DFT results

compound & case & theory & remark & result \\
\hline
amorphous multicomponent oxide with In, Ga and Zn cations in a mole ratio of 1:1:4 & Zn atom (with a share of the trapped electrons; neighbours O at 1.94, 2.02 and 2.26 Å; nearest metal Ga at 2.62 Å; 1.51 Å from the defect) at an O vacancy (charge 0; the missing O was bonded to 1 In, 1 Ga and 1 Zn; nearest metals Ga at 1.4 Å, Zn at 1.5 Å, In at 2.8 Å, Ga at 3.3 Å and Zn at 3.5 Å) & r²SCAN & such values missed their lab check; a learned potential made the glass & ⁶⁷Zn quadrupolar coupling constant C_Q 24.3 MHz; asymmetry parameter of the nuclear quadrupole interaction 0.76 \\
the gas-phase reaction CoCp(CO) + Si(NH2)4 → CoH(NHSi(NH2)3)Cp(CO) & second reactant: a molecular model of an amino group; surface modeled: silicon nitride & transition-state theory with Eckart tunneling on r2SCAN-D4//ωB97X-D3(BJ) & not checked against measurements; needs a change of spin, so may be far slower & log10 of the high-pressure-limit rate constant (cm³ molecule⁻¹ s⁻¹) for the singlet pathway at 100 °C -21.4; log10 of the high-pressure-limit rate constant (cm³ molecule⁻¹ s⁻¹) for the singlet pathway at 200 °C -20.3; log10 of the high-pressure-limit rate constant (cm³ molecule⁻¹ s⁻¹) for the singlet pathway at 300 °C -19.5; log10 of the high-pressure-limit rate constant (cm³ molecule⁻¹ s⁻¹) for the singlet pathway at 400 °C -18.9 \\
aqueous cleavage of the Si-O bond of Si(OH)3-OSi(OH)3 (a cluster model of SiO2) by water (helped by NH4⁺) & with 3 extra explicit water molecules and 1 M etchant, via an associative route other than the lowest route identified & PBE0-D3(BJ)/SMD//B3LYP-D4 & this method missed its lab check & maximum Gibbs energy rise from the reactants or any minimum to a later transition state at 25 °C 85.7 kJ/mol \\
low-density amorphous structure of InGaZnO4 at 4.75 grams per cubic centimetre & O atom (neighbours Ga at 1.82 Å (which has 4 O), In at 2.08 Å (5 O), In at 2.18 Å (5 O)), no defects, quench #1 & r²SCAN & not checked against measurements; a learned potential made the glass & initial-state O 1s core-level binding energy shift relative to the O average in the defect-free film 0.18 eV \\
bare Cu(111) & Cl atom (bonded to 3 Cu of the surface) of the adsorbed product of the step MoO2Cl2 → MoO2Cl* + Cl*, coverage 1.14 per nm² & PBEsol ΔSCF on r2SCAN+rVV10 geometries & not checked against measurements; the product may have lower forms & Cl 2p3/2 core-electron binding energy shift (ΔCEBE) relative to Cl bound to Mo in an isolated MoO2Cl2 molecule once the adsorbate-free substrate's work function is added -3.27 eV \\
polar orthorhombic Hf0.5Zr0.5O2 (No. 29) with 9.38% of the anions replaced by N and 4.69% of the O sites vacant to balance charge & no applied stress, one SQS realization with cell contents Hf16Zr16O55N6 & r²SCAN & not checked against measurements; a more distorted form of the stress-free polar phase is lower & calculated energy gap (counting any defect levels) 3.52 eV \\
m-ZrO2 (111) slab in vacuum (P21/c, 3 cation layers) & equilibrium in-plane lattice, per-area values based on the as-cut area, adsorbate-free & HSE06 on r2SCAN+rVV10 geometries & this method missed its lab check; the k-mesh can miss a band edge & ionisation energy from the bulk band edge (mean of both faces) 7.93 eV \\
the gas-phase protolysis ZrF4 + CH3OH → Zr(CH3O)F3 + HF & - & ωB97X-D3(BJ) & - & entropy of reaction at 298 K and 1 bar -1.7 J/(mol K); zero-point energy difference (products minus reactants) -6.6 kJ/mol \\